Calculated properties

Crystal & Case & Functional & Remark & Result \\
\hline
N on O's site near the interface of amorphous HfO2 on amorphous InGaZn4O7 & 6.7 Å into the amorphous InGaZn4O7 from interface 1 & r2SCAN meta-GGA & one site in one model; a metastable level in HSE06; the glass itself may hold the carrier; the same calculation in HSE06 missed its lab check & thermodynamic charge-state transition energy (0/-1) measured from the valence band top of amorphous InGaZn$_{4}$O$_{7}$ 0.76 eV \\
oxygen vacancy with incorporated nitrogen near the interface between amorphous Al$_{2}$O$_{3}$ and the amorphous InGaZn$_{4}$O$_{7}$ beneath it & a-InGaZn$_{4}$O$_{7}$ side of interface 1, d = 1.0 Å & HISS & one site in one model; a metastable level in HSE06; includes a wider rearrangement of the stack; the same calculation in HSE06 missed its lab check & thermodynamic charge-state transition energy (+2/+1) measured from the valence band top of amorphous InGaZn$_{4}$O$_{7}$ 2.05 eV; thermodynamic charge-state transition energy (+1/0) measured from the valence band top of amorphous InGaZn$_{4}$O$_{7}$ 1.66 eV \\